Simulation summary

Task: estimate the r2SCAN result for BaGa2Te4 [P4/nbm].
Answer: average electron effective mass 0.25 m_e

Q: What does TASK give for Mg2Cd2Zn2Te5S [C2]?
A: The average electron effective mass is 0.20 m_e.

Task: estimate the SOGGA result for Mg4ZrSnO8 [P2/m].
Answer: average electron effective mass 0.40 m_e

Task: estimate the PBEsol result for ZnGa6SnN8 [P-42m].
Answer: average electron effective mass 0.11 m_e

Q: What does LDA give for SnPbSi2O8 [P2/m]?
A: The average electron effective mass is 0.27 m_e.

Q: What does vdW-DF2 give for Ba4SrTe5 [I4/mmm] (remark: doubtful)?
A: The average electron effective mass is 0.42 m_e.

Q: What does rVV10 give for Hf3Te2SeH3I3 [Cm] (remark: doubtful)?
A: The average electron effective mass is 0.89 m_e.

Q: What does HISS give for Cd5SeTe4 [R3m]?
A: The average electron effective mass is 0.13 m_e.

Task: estimate the LDA result for In6TeS5 [Cm].
Answer: average electron effective mass 0.11 m_e

Task: estimate the r2SCAN result for Cs2HfCl2I4 [C2/m] (remark: doubtful).
Answer: average electron effective mass 1.62 m_e

Task: estimate the PBEsol result for Lu4Te5S [Pm] (remark: doubtful).
Answer: average electron effective mass 0.41 m_e

Q: What does HSE06+D3(BJ) give for GaAlTeS2 [Cmc21]?
A: The average electron effective mass is 0.48 m_e.

Q: What does HISS give for LiInS [Cmcm]?
A: The average electron effective mass is 0.13 m_e.

Q: What does LDA give for Ca4PAsBr2 [P2/m] (remark: doubtful)?
A: The average electron effective mass is 0.47 m_e.

Task: estimate the vdW-DF3-opt2 result for La2AlGaO6 [R-3].
Answer: average electron effective mass 1.62 m_e

Q: What does LDA give for TeSe5 [C2] (remark: doubtful: the gap is so narrow that the bands may be inverted)?
A: The average electron effective mass is 0.06 m_e.

Task: estimate the vdW-DF-cx result for BaSrHf3Se8 [Cm] (remark: doubtful).
Answer: average electron effective mass 0.56 m_e

Task: estimate the r2SCAN result for Mg3CdSe2Te2 [R3m].
Answer: average electron effective mass 0.19 m_e

Q: What does r2SCAN give for Si5Sn [P3m1] (remark: doubtful: the gap is so narrow that the bands may be inverted)?
A: The average electron effective mass is 0.28 m_e.

Task: estimate the r2SCAN+SOC result for InGaAl4P2Sb4 [Cm].
Answer: average electron effective mass 0.21 m_e

Task: estimate the LDA+U result for Mg4S3Te [R3m].
Answer: average electron effective mass 0.23 m_e

Task: estimate the MN15-L result for MgBeAsH [P3m1] (remark: doubtful: the gap is so narrow that the bands may be inverted).
Answer: average electron effective mass 0.34 m_e

Task: estimate the PBEsol result for AsPO4 [Cmcm].
Answer: average electron effective mass 1.08 m_e

Task: estimate the LDA result for CsGaGeSeS3 [P1].
Answer: average electron effective mass 0.35 m_e

Task: estimate the PBEsol result for AgCr2BiCl8 [I422] (remark: not the ground state).
Answer: average electron effective mass 1.46 m_e

Q: What does r2SCAN+D3(BJ)-ATM give for Al3GaSiO8 [Cm]?
A: The average electron effective mass is 0.39 m_e.

Task: estimate the PBEsol result for K2CaI2Br2 [Cm] (remark: doubtful).
Answer: average electron effective mass 0.33 m_e

Task: estimate the TASK result for NaZnP [P63/mmc].
Answer: average electron effective mass 0.56 m_e

Task: estimate the LDA result for LaYV2O8 [I-4].
Answer: average electron effective mass 1.82 m_e

Q: What does WC give for Tl3ClBr2 [P-3m1] (remark: doubtful)?
A: The average electron effective mass is 0.34 m_e.

Task: estimate the PBEsol result for YScInN3 [P3m1].
Answer: average electron effective mass 0.47 m_e

Task: estimate the r2SCAN result for GaAl2BAs4 [R3m].
Answer: average electron effective mass 0.12 m_e